- amorphous SiO$_{2}$ surface with 4.1 OH groups per nm², band of the bend of CH bonded to two C and Hf (mixed with the C-C stretch of CH bonded to two C and Hf; the 4th highest in wavenumber of 6 such; 2 modes per cell) at the reacting site before the step O-H* + (O)2Hf(C5H5)(NMe2)* → (O)3Hf(C5H5)* + HNMe2 (earlier: HfCp(NMe2)3 binds at O-H and loses NMe2 as HNMe2, then the grafted group loses NMe2 as HNMe2 to another O-H), cell covering 1.5 square nanometres: r2SCAN+rVV10 (remark: such values missed their lab check in r2SCAN+rVV10; one small patch, and a learned potential made the glass) intensity-weighted mean harmonic frequency 1033 cm-1, harmonic frequency of the deuterated isotopologue (D replacing H) 785 cm-1
- uncovered (0001) face of ruthenium, band of the C-O stretch of CO bonded to W (mixed with the C-O stretch of CO bonded to Ru; the lower in wavenumber of 2 such; one mode per cell) at the reacting site after the step W(CO)5* → W(CO)4* + CO* (earlier: W(CO)6 dissociates at its bond to CO), cell covering 1.0 square nanometres: DFT (PBEsol) (remark: such values missed their lab check in r2SCAN+rVV10; the product may have lower forms) band position (harmonic approximation) 2015 cm-1
- (0001) face of beta-Si$_{3}$N$_{4}$ carrying 6.0 NH$_{2}$ sites and 6.0 NH sites per nm², band of the antisymmetric N-H stretch of NH2 bonded to Hf (3 modes per cell) at the reacting site after the step N-HfCl(NH2)2* + NH3 → N-Hf(NH2)3* + HCl (earlier: HfCl4 binds at N-H and loses Cl as HCl, then NH3 replaces the grafted group's Cl with NH2, releasing HCl (twice)), cell covering 1.5 square nanometres: rev-vdW-DF2 (remark: such values missed their lab check in r2SCAN+rVV10; the product may have lower forms) intensity-weighted mean harmonic frequency 3460 cm-1
- m-HfO$_{2}$(001), aminated, with bridging NH$_{2}$ and bridging OH densities of 3.8 and 3.8 per nm² respectively, band of the Hf-N stretch of NH2 bonded to two Hf (one mode per cell) at the reacting site after the step N-H* + MoO2Cl2 → N-MoO2Cl* + HCl, cell covering 1.1 square nanometres: r2SCAN+rVV10 (remark: such values missed their lab check in r2SCAN+rVV10; the product may have lower forms; less sure, as it couples to atoms that were held) band position (harmonic approximation) 502 cm-1
- amorphous InGaZnO4 with 6.9 OH per nm², band of the bend of OH bonded to Ga and In (the lower in wavenumber of 2 such; one mode per cell) at the reacting site before the step O-H* + O-SiH3* → (O)2SiH2* + H2 (earlier: SiH3(NiPr2) binds at O-H and loses NiPr2 as HNiPr2), 1.2 nm² cell: r2SCAN+rVV10 (remark: such values missed their lab check in r2SCAN+rVV10; one small patch, and a learned potential made the glass; less sure, as it couples to atoms that were held) band position (harmonic approximation) 417 cm-1, harmonic frequency of the deuterated isotopologue (D replacing H) 308 cm-1
- Si(110) surface with all other sites capped by H, band of the Si-Si stretch of SiH2 bonded to two Si (mixed with the Si-Si stretch of SiH3 bonded to Si; one mode per cell) at the reacting site before the step Si2H5* → SiH* + SiH4(g) (at two bonded surface atoms (Si-Si2H5 and Si-H)), cell covering 1.3 square nanometres: rev-vdW-DF2 (remark: less sure, as it couples to atoms that were held) band position (harmonic approximation) 446 cm-1
- AlN, Si-B pair (Si$_{Al}$–B$_{Al}$), charge 0, C1 symmetry, local vibrational mode: the 3rd highest of 3, mostly of atoms other than the defect's B and Si, in a phonon gap: PBEsol at r2SCAN's lattice (remark: its lab check passed, but had no case like this) harmonic wavenumber ν̃ 593 cm-1